Formula & System & Theory & Remark & -1/-2 CTL referenced to the 4H-SiC VBM [eV] & -2/-3 CTL referenced to the 4H-SiC VBM [eV] \\
\hline
Si vacancy near the interface of SiO2 on the polar faces of 4H-SiC (model 4) & in 4H-SiC, 3.8 Å from C-face SiO$_2$/4H-SiC(000-1) interface 2, site coordinated by 4 C & HISS & one site in one model; the same calculation in HSE06 missed its lab check & 2.74 & 3.22 \\